First-principles data

* K2PdCl4 in C2/m: r²SCAN+rVV10 formation energy per atom -1.63 eV atom⁻¹; vs measured: K2PdCl4 (P4/mmm): formation enthalpy = -1095 kJ/mol, or -1.621 eV/atom (298 K)
* Na2Te in #194: r2SCAN formation energy per atom -1.06 eV atom⁻¹; vs measured: Na2Te (Fm-3m): formation enthalpy = -351.3 kJ/mol, or -1.214 eV/atom (298 K)
* CrLa2MnO6 in #12: r²SCAN+U formation energy per atom -3.08 eV atom⁻¹
* B2BeO4 in #31: PBE formation energy per atom -2.40 eV atom⁻¹
* CoGaRh2 in #225: PBE formation energy per atom -0.29 eV atom⁻¹
* PdSb2 in C2/m, no spin: r2SCAN formation energy per atom -0.10 eV atom⁻¹
* CsBeAs in C2/m: HSEsol formation energy per atom -0.52 eV atom⁻¹
* Cs2F6Th in #164: r2SCAN formation energy per atom -3.79 eV atom⁻¹
* BaCdTe2 in #122: r²SCAN+rVV10 formation energy per atom -1.20 eV atom⁻¹
* AlCaMg2N3 in #186: r2SCAN formation energy per atom -1.11 eV atom⁻¹
* S4TiTl4 in #9: PBE formation energy per atom -0.74 eV atom⁻¹
* Sc3OsAl3Si2 in P-62m: r2SCAN formation energy per atom -0.79 eV atom⁻¹
* B2C13N2 in #7: r²SCAN+rVV10 formation energy per atom -0.30 eV atom⁻¹
* Be3OsV2 in #194: r2SCAN formation energy per atom -0.23 eV atom⁻¹
* F6PtSr in #148: r2SCAN formation energy per atom -2.60 eV atom⁻¹
* half-Heusler FeSbTa: r2SCAN formation energy per atom -0.19 eV atom⁻¹
* O2V in #12: PBE formation energy per atom -2.36 eV atom⁻¹; vs measured: O2V (P21/c): formation enthalpy = -716.1 kJ/mol (298 K)
* CuK2S4V in #70: PBE formation energy per atom -1.02 eV atom⁻¹
* Hf4IN5 in #164: PBE formation energy per atom -1.38 eV atom⁻¹
* Cu3Li4NaO12 in #12: r2SCAN formation energy per atom -0.95 eV atom⁻¹
* MnPt2N in I4/mmm: PBE formation energy per atom 0.01 eV atom⁻¹
* Ir2B in P63/mmc: r2SCAN formation energy per atom -0.15 eV atom⁻¹
* ClHf in #166: PBE formation energy per atom -1.28 eV atom⁻¹
* TaVCo in Cmcm: r2SCAN formation energy per atom -0.17 eV atom⁻¹
* Ba2HgWO6 in I4/m: HSE06 formation energy per atom -2.20 eV atom⁻¹
* AsInPt5 in #123: PBE formation energy per atom -0.33 eV atom⁻¹
* TlLuHgSe3 in Cmcm: r²SCAN+rVV10 formation energy per atom -1.06 eV atom⁻¹
* HgKTl in #194: r2SCAN formation energy per atom -0.20 eV atom⁻¹
* F6GdRb3 in #164: r²SCAN+rVV10 formation energy per atom -3.54 eV atom⁻¹
* CdCl4Zn in #82: r²SCAN+rVV10 formation energy per atom -1.37 eV atom⁻¹
* Li6MgCo2O7 in P-31m, no spin: r2SCAN formation energy per atom -1.92 eV atom⁻¹
* AgCl8Ni3 in #10: r²SCAN+U formation energy per atom -0.89 eV atom⁻¹